Computed values

Q: What does transition-state theory on optB88-vdW//r²SCAN+rVV10 give for the reaction Ru(EtCp)(dmpd) → Ru(dmpd)* + EtCp* (Ru(EtCp)(dmpd) = (2,4-dimethylpentadienyl)(ethylcyclopentadienyl)ruthenium) at a full inhibitor layer of pyridine (bound by pyridine → C5H4N* + ½ H2; 4.5 per nm²), less one molecule per cell, on bare TiN(100) surface (1.78 nm² periodic slab, gas held at 10 Pa) (remark: not checked against measurements; from a constrained structure, not a true saddle; with estimated vibrations)?
A: The log10 of the fraction of impinging molecules that react at 250 °C is -57.0.

Task: estimate the transition-state theory on rev-vdW-DF2//r²SCAN+rVV10 result for the reaction MoO2Cl2 → MoO2Cl2* (between the inhibitors) at a full inhibitor layer of butanal (bound by butanal → C4H7O* + ½ H2; 5.9 per nm²) on Mo (110), bare (1.54 nm² periodic slab, gas held at 10 Pa) (remark: not checked against measurements; from a constrained structure, not a true saddle; the top may be a constrained point on the way into the layer; with estimated vibrations).
Answer: log10 of the fraction of impinging molecules that react at 400 °C -11.6

Task: estimate the transition-state theory on r²SCAN+rVV10 result for the reaction [C5H7O2]* + Mo(PhEt)2 → [C5H7O2]Mo(PhEt)* + PhEt (Mo(PhEt)2 = bis(ethylbenzene)molybdenum) at a full inhibitor layer of acetylacetone (enol) (bound by Hacac + NH2* → C5H7O2* + NH3; 3.4 per nm²), less one molecule per cell, on amorphous Si3N4 with 4.3 NH2 and 4.3 NH per nm² (1.16 nm² cell, gas at 10 Pa) (remark: not checked against measurements; from a constrained structure, not a true saddle; its edge-sharing tetrahedra may be unusually reactive; one patch of a glass that a learned potential made; the slab has a lower form; the top may be a constrained point on the way into the layer; with estimated vibrations).
Answer: log10 of the fraction of impinging molecules that react at 250 °C -12.3

Q: What does transition-state theory on HSE06-D3(BJ)//r²SCAN+rVV10 give for the reaction O-H* + Mo(NtBu)2(NMe2)2 → O-Mo(NtBu)2(NMe2)* + HNMe2 (Mo(NtBu)2(NMe2)2 = bis(tert-butylimido)bis(dimethylamido)molybdenum) at a full inhibitor layer of (dimethylamino)trimethylsilane (bound by SiMe3(NMe2) + H* → SiC3H9* + C2H7N; 2.7 per nm²), less one molecule per cell, on amorphous Al$_{2}$O$_{3}$ surface with an OH density of 7.2 nm⁻² (1.11 nm² periodic slab, gas held at 10 Pa) (remark: not checked against measurements; from a constrained structure, not a true saddle; one patch of a glass that a learned potential made; the slab has a lower form; the true top may be higher; with estimated vibrations)?
A: The log10 of the fraction of impinging molecules that react at 250 °C is -7.3.

Task: estimate the transition-state theory on rev-vdW-DF2//r²SCAN+rVV10 result for the reaction Si(nPr)(OMe)3 → C6H15O3Si* + H* (by C-H scission; Si(nPr)(OMe)3 = trimethoxy(propyl)silane) on W (110), bare (1.13 nm² periodic slab, gas held at 10 Pa) (remark: this method missed its lab check on sticking probabilities; with estimated vibrations).
Answer: log10 of the fraction of impinging molecules that react at 250 °C 0.0

Task: estimate the transition-state theory on r²SCAN+rVV10 result for the reaction HexSH → C6H13S* + H* (HexSH = hexanethiol) on Ru (0001), bare (1.01 nm² periodic slab, gas held at 10 Pa) (remark: this method missed its lab check on sticking probabilities; an upper limit; no saddle was found).
Answer: log10 of the fraction of impinging molecules that react at 250 °C 0.0

Q: What does transition-state theory on rev-vdW-DF2//r²SCAN+rVV10 give for the reaction O-H* + Ru(EtCp)2 → O-Ru(EtCp)* + EtCpH (Ru(EtCp)2 = bis(ethylcyclopentadienyl)ruthenium) at a full inhibitor layer of butanethiol (bound by BuSH + OH* → C4H9S* + H2O; 3.1 per nm²), less one molecule per cell, on amorphous Ta$_{2}$O$_{5}$ surface with an OH density of 4.7 nm⁻² (1.27 nm² periodic slab, gas held at 10 Pa) (remark: not checked against measurements; no saddle was found; one patch of a glass that a learned potential made; the products lie above the transition state; the slab has a lower form; with estimated vibrations)?
A: The log10 of the fraction of impinging molecules that react at 250 °C is -9.8.

Q: What does transition-state theory on HSE06-D3(BJ)//r²SCAN+rVV10 give for the reaction [C4H10O3P]* + Ru(PhEt)(Et-chd) → [C4H10O3P]Ru(PhEt)* + Et-chd (Ru(PhEt)(Et-chd) = (1-ethyl-1,4-cyclohexadiene)(ethylbenzene)ruthenium) at a full inhibitor layer of butylphosphonic acid (bound by BuPO3H2 + OH* → PC4H10O3* + H2O; 3.4 per nm²) on amorphous SiO$_{2}$ surface with an OH density of 4.1 nm⁻² (1.45 nm² periodic slab, gas held at 10 Pa) (remark: not checked against measurements; no saddle was found; one patch of a glass that a learned potential made; the products lie above the transition state; the slab has a lower form; with estimated vibrations)?
A: The log10 of the fraction of impinging molecules that react at 250 °C is -26.4.